Calculated properties

With HSE06, we obtain for Sr2H2ICl in P4mm a theoretical smallest valence-to-conduction band separation at the same k-point of 4.98 eV.